Calculated properties

* aqueous 1:1 reaction of [Al(H<sub>2</sub>O)<sub>6</sub>]³⁺ with the SO<sub>3</sub>²⁻ anion yielding [Al(HSO<sub>3</sub>)(OH)(H<sub>2</sub>O)<sub>4</sub>]⁺ plus H<sub>2</sub>O, ligand, in any protonation state: sulfite: ωB97M-V/C-PCM//B3LYP-D4 with no outer waters (remark: the same calculation in ωB97M-V/SMD missed its lab check) log10 of the binding constant at 25 °C 39.6
* displacement of H<sub>2</sub>O from [Cr(H<sub>2</sub>O)<sub>6</sub>]³⁺ by NH<sub>2</sub>OH to form [Cr(NH<sub>2</sub>OH)(H<sub>2</sub>O)<sub>5</sub>]³⁺ in aqueous solution, ligand, in any protonation state: hydroxylamine: ωB97M-V/SMD//B3LYP-D4 with 12 explicit outer waters (remark: this method missed its lab check; the method's mean absolute error on like measurements is 1.8 log units) log10 of the binding constant at 25 °C 5.0, standard Gibbs energy of reaction at 25 °C -28.5 kJ/mol
* ligand exchange [Zn(H<sub>2</sub>O)<sub>6</sub>]²⁺ + H<sub>2</sub>P<sub>2</sub>O<sub>7</sub>²⁻ ⇄ [Zn(H<sub>2</sub>P<sub>2</sub>O<sub>7</sub>)(H<sub>2</sub>O)<sub>4</sub>]⁰ + 2 H<sub>2</sub>O in aqueous medium, ligand, in any protonation state: pyrophosphate: ωB97M-V/C-PCM//B3LYP-D4 with no outer waters (remark: the same calculation in ωB97M-V/SMD missed its lab check) log10 of the binding constant at 25 °C 17.9
* displacement of H<sub>2</sub>O from [Ru(H<sub>2</sub>O)<sub>6</sub>]³⁺ by NH<sub>3</sub> to form [Ru(NH<sub>3</sub>)(H<sub>2</sub>O)<sub>5</sub>]³⁺ in aqueous solution: ωB97M-V/C-PCM//B3LYP-D4 with no outer waters (remark: the same calculation in ωB97M-V/SMD missed its lab check) log10 of the binding constant at 25 °C 14.5
* [Zn(H<sub>2</sub>O)<sub>6</sub>]²⁺ + C<sub>6</sub>H<sub>5</sub>N<sub>3</sub> ⇌ [Zn(C<sub>6</sub>H<sub>5</sub>N<sub>3</sub>)(H<sub>2</sub>O)<sub>5</sub>]²⁺ + H<sub>2</sub>O in water, ligand, in any protonation state: benzotriazole: r²SCAN-D4/SMD//B3LYP-D4 with no outer waters (remark: the same calculation in ωB97M-V/SMD missed its lab check; the method's mean absolute error on like measurements is 8.8 log units) log10 of the binding constant at 25 °C -0.4
* the aqueous equilibrium [FeF4(H2O)2]⁻ + F⁻ ⇌ [FeF5(H2O)]²⁻ + H2O: r²SCAN-D4/SMD//B3LYP-D4 with 12 explicit outer waters (remark: the same calculation in ωB97M-V/SMD missed its lab check; the method's mean absolute error on like measurements is 1.9 log units) log10 of the binding constant at 25 °C -0.9
* aqueous ligand exchange [Cr(H<sub>2</sub>O)<sub>6</sub>]³⁺ + C<sub>4</sub>H<sub>4</sub>O<sub>6</sub>²⁻ → [Cr(C<sub>4</sub>H<sub>4</sub>O<sub>6</sub>)(H<sub>2</sub>O)<sub>4</sub>]⁺ + 2 H<sub>2</sub>O, ligand, in any protonation state: L-tartrate: LC-ωPBE-D3(BJ)/SMD//B3LYP-D4 with no outer waters (remark: the same calculation in ωB97M-V/SMD missed its lab check; the method's mean absolute error on like measurements is 8.8 log units) log10 of the binding constant at 25 °C 22.7
* complexation equilibrium [Ce(C<sub>2</sub>H<sub>3</sub>O<sub>2</sub>)(H<sub>2</sub>O)<sub>7</sub>]²⁺ + C<sub>2</sub>H<sub>3</sub>O<sub>2</sub>⁻ ⇌ [Ce(C<sub>2</sub>H<sub>3</sub>O<sub>2</sub>)<sub>2</sub>(H<sub>2</sub>O)<sub>6</sub>]⁺ + H<sub>2</sub>O in water, ligand, in any protonation state: acetate: ωB97M-V/SMD//B3LYP-D4 with no outer waters (remark: this method missed its lab check; the method's mean absolute error on like measurements is 8.1 log units) log10 of the binding constant at 25 °C 6.3, standard Gibbs energy of reaction at 25 °C -35.7 kJ/mol
* aqueous ligand substitution [CrF<sub>5</sub>(H<sub>2</sub>O)]²⁻ + F⁻ → [CrF<sub>6</sub>]³⁻ + H<sub>2</sub>O: ωB97M-V/SMD//B3LYP-D4 with no outer waters (remark: this method missed its lab check; the method's mean absolute error on like measurements is 8.1 log units) log10 of the binding constant at 25 °C 6.9, standard Gibbs energy of reaction at 25 °C -39.6 kJ/mol
* aqueous 1:1 reaction of [Ru(H<sub>2</sub>O)<sub>6</sub>]³⁺ with the C<sub>8</sub>H<sub>4</sub>O<sub>4</sub>²⁻ anion yielding [Ru(C<sub>8</sub>H<sub>5</sub>O<sub>4</sub>)(OH)(H<sub>2</sub>O)<sub>4</sub>]⁺ plus H<sub>2</sub>O, ligand, in any protonation state: phthalate: r²SCAN-D4/SMD//B3LYP-D4 with 12 explicit outer waters (remark: the same calculation in ωB97M-V/SMD missed its lab check; the method's mean absolute error on like measurements is 1.9 log units) log10 of the binding constant at 25 °C 9.0
* complexation equilibrium [Mg(H<sub>2</sub>O)<sub>6</sub>]²⁺ + H<sub>3</sub>SiO<sub>4</sub>⁻ ⇌ [Mg(H<sub>3</sub>SiO<sub>4</sub>)(H<sub>2</sub>O)<sub>5</sub>]⁺ + H<sub>2</sub>O in water, ligand, in any protonation state: silicate: r²SCAN-D4/SMD//B3LYP-D4 with 12 explicit outer waters (remark: the same calculation in ωB97M-V/SMD missed its lab check; the method's mean absolute error on like measurements is 1.9 log units) log10 of the binding constant at 25 °C 1.1
* aqueous-phase conversion of [Ce(H2O)8]³⁺ to [CeF(H2O)7]²⁺ by coordination of F⁻ and loss of H2O: LC-ωPBE-D3(BJ)/SMD//B3LYP-D4 with no outer waters (remark: the same calculation in ωB97M-V/SMD missed its lab check; the method's mean absolute error on like measurements is 8.8 log units) log10 of the binding constant at 25 °C 17.7
* complexation equilibrium [Cu(H<sub>2</sub>O)<sub>6</sub>]²⁺ + H<sub>3</sub>SiO<sub>4</sub>⁻ ⇌ [Cu(H<sub>3</sub>SiO<sub>4</sub>)(H<sub>2</sub>O)<sub>5</sub>]⁺ + H<sub>2</sub>O in water, ligand, in any protonation state: silicate: ωB97M-V/SMD//B3LYP-D4 with 12 explicit outer waters (remark: this method missed its lab check; the method's mean absolute error on like measurements is 1.8 log units) log10 of the binding constant at 25 °C 6.3, standard Gibbs energy of reaction at 25 °C -36.2 kJ/mol
* [Ga(H<sub>2</sub>O)<sub>6</sub>]³⁺(aq) + C<sub>6</sub>H<sub>5</sub>O⁻(aq) ⇌ [Ga(C<sub>6</sub>H<sub>5</sub>O)(H<sub>2</sub>O)<sub>5</sub>]²⁺(aq) + H<sub>2</sub>O, ligand, in any protonation state: phenolate: ωB97M-V/C-PCM//B3LYP-D4 with no outer waters (remark: the same calculation in ωB97M-V/SMD missed its lab check) log10 of the binding constant at 25 °C 24.2
* displacement of H<sub>2</sub>O from [Ru(H<sub>2</sub>O)<sub>6</sub>]³⁺ by CH<sub>5</sub>N to form [Ru(CH<sub>5</sub>N)(H<sub>2</sub>O)<sub>5</sub>]³⁺ in aqueous solution, ligand, in any protonation state: methylamine: PBE0-D3(BJ)/SMD//B3LYP-D4 with 12 explicit outer waters (remark: the same calculation in ωB97M-V/SMD missed its lab check; the method's mean absolute error on like measurements is 2.2 log units) log10 of the binding constant at 25 °C 11.3
* aqueous equilibrium [Fe(CN)4(H2O)2]²⁻ + CN⁻ ⇌ [Fe(CN)5(H2O)]³⁻ + H2O, ligand, in any protonation state: cyanide: r²SCAN-D4/SMD//B3LYP-D4 with 12 explicit outer waters (remark: the same calculation in ωB97M-V/SMD missed its lab check; the method's mean absolute error on like measurements is 1.9 log units; a species may have a lower form) log10 of the binding constant at 25 °C 10.9
* the aqueous equilibrium [Pd(NH2OH)(H2O)3]²⁺ + NH2OH ⇌ [Pd(NH2OH)2(H2O)2]²⁺ + H2O, ligand, in any protonation state: hydroxylamine: ωB97M-V/SMD//B3LYP-D4 with no outer waters (remark: this method missed its lab check; the method's mean absolute error on like measurements is 8.1 log units) log10 of the binding constant at 25 °C 9.3, standard Gibbs energy of reaction at 25 °C -53.2 kJ/mol
* aqueous ligand substitution [VF<sub>5</sub>(H<sub>2</sub>O)]²⁻ + F⁻ → [VF<sub>6</sub>]³⁻ + H<sub>2</sub>O: PBE0-D3(BJ)/SMD//B3LYP-D4 with 12 explicit outer waters (remark: the same calculation in ωB97M-V/SMD missed its lab check; the method's mean absolute error on like measurements is 2.2 log units) log10 of the binding constant at 25 °C -4.6
* [Zn(H<sub>2</sub>O)<sub>6</sub>]²⁺ + C<sub>2</sub>H<sub>3</sub>N ⇌ [Zn(C<sub>2</sub>H<sub>3</sub>N)(H<sub>2</sub>O)<sub>5</sub>]²⁺ + H<sub>2</sub>O in water, ligand, in any protonation state: acetonitrile: ωB97M-V/C-PCM//B3LYP-D4 with no outer waters (remark: the same calculation in ωB97M-V/SMD missed its lab check) log10 of the binding constant at 25 °C -1.2
* displacement of H<sub>2</sub>O from [Bi(H<sub>2</sub>O)<sub>8</sub>]³⁺ by C<sub>3</sub>H<sub>4</sub>N<sub>2</sub> to form [Bi(C<sub>3</sub>H<sub>4</sub>N<sub>2</sub>)(H<sub>2</sub>O)<sub>7</sub>]³⁺ in aqueous solution, ligand, in any protonation state: pyrazole: r²SCAN-D4/SMD//B3LYP-D4 with 12 explicit outer waters (remark: the same calculation in ωB97M-V/SMD missed its lab check; the method's mean absolute error on like measurements is 1.9 log units) log10 of the binding constant at 25 °C 2.0
* the aqueous equilibrium [Ce(H2O)8]³⁺ + C10H12N2O8⁴⁻ ⇌ [Ce(C10H12N2O8)(H2O)2]⁻ + 6 H2O, ligand, in any protonation state: ethylenediaminetetraacetate: ωB97M-V/SMD//B3LYP-D4 with no outer waters (remark: this method missed its lab check; the method's mean absolute error on like measurements is 8.1 log units) log10 of the binding constant at 25 °C 43.6, standard Gibbs energy of reaction at 25 °C -249.0 kJ/mol
* the aqueous equilibrium [MnF2(H2O)4]⁺ + F⁻ ⇌ [MnF3(H2O)3] + H2O: LC-ωPBE-D3(BJ)/SMD//B3LYP-D4 with no outer waters (remark: the same calculation in ωB97M-V/SMD missed its lab check; the method's mean absolute error on like measurements is 8.8 log units) log10 of the binding constant at 25 °C 17.5
* complexation equilibrium [Ru(NO<sub>3</sub>)(H<sub>2</sub>O)<sub>5</sub>]²⁺ + NO<sub>3</sub>⁻ ⇌ [Ru(NO<sub>3</sub>)<sub>2</sub>(H<sub>2</sub>O)<sub>4</sub>]⁺ + H<sub>2</sub>O in water, ligand, in any protonation state: nitrate: LC-ωPBE-D3(BJ)/SMD//B3LYP-D4 with no outer waters (remark: the same calculation in ωB97M-V/SMD missed its lab check; the method's mean absolute error on like measurements is 8.8 log units) log10 of the binding constant at 25 °C 3.2
* conversion of aqueous [Cd(NH<sub>2</sub>OH)(H<sub>2</sub>O)<sub>5</sub>]²⁺ to [Cd(NH<sub>2</sub>OH)<sub>2</sub>(H<sub>2</sub>O)<sub>5</sub>]²⁺ by uptake of one NH<sub>2</sub>OH, ligand, in any protonation state: hydroxylamine: r²SCAN-D4/SMD//B3LYP-D4 with 12 explicit outer waters (remark: the same calculation in ωB97M-V/SMD missed its lab check; the method's mean absolute error on like measurements is 1.9 log units) log10 of the binding constant at 25 °C 0.4